First-principles data

[r2SCAN+rVV10] Cu_5 cluster on clean Si-Co-Si-trilayer-terminated CoSi2(111), unreacted with the surface (remark: this method missed its lab check; a larger cell may hold a lower, longer shape): energy of the heaped or upright form less the flat-lying form = 1.48 eV
[HSE06+D3(BJ)//r2SCAN+rVV10] a 6-atom Ru cluster on bare MgO(100), unreacted with the surface (remark: the same calculation in r2SCAN+rVV10 missed its lab check; the program warned about an electronic state; the flat form isn't level): energy of the heaped or upright form less the flat-lying form = -1.85 eV
[rev-vdW-DF2] Cu_2 cluster on fluorinated α-Al2O3(0001) (15.3 bridging F/nm²), unreacted with the surface (remark: the same calculation in r2SCAN+rVV10 missed its lab check): energy of the heaped or upright form less the flat-lying form = -0.05 eV
[r2SCAN+rVV10] 6-atom Ti cluster on bare β-Mo2N(001), unreacted with the surface (remark: this method missed its lab check; rests on an intact structure that is metastable against reacting with the surface; the slab's magnetism may be an artefact): energy of the heaped or upright form less the flat-lying form = 1.13 eV
[PBEsol] Cu_5 cluster adsorbed on Ta(110), unreacted with the surface (remark: the same calculation in r2SCAN+rVV10 missed its lab check): energy of the heaped or upright form less the flat-lying form = 0.95 eV
[r2SCAN+rVV10] a 4-atom Rh cluster on Ru(0001), unreacted with the surface (remark: this method missed its lab check; a larger cell may hold a lower, longer shape; the program warned about an electronic state): energy of the heaped or upright form less the flat-lying form = 1.55 eV
[RPBE] Co_5 cluster adsorbed on Pt(111), unreacted with the surface (remark: the same calculation in r2SCAN+rVV10 missed its lab check): energy of the heaped or upright form less the flat-lying form = 0.54 eV
[PBEsol] cluster of 5 Rh atoms on α-cristobalite SiO2(101) with 4.9 surface F per nm², unreacted with the surface (remark: the same calculation in r2SCAN+rVV10 missed its lab check; rests on an intact structure that is metastable against reacting with the surface): energy of the heaped or upright form less the flat-lying form = -1.86 eV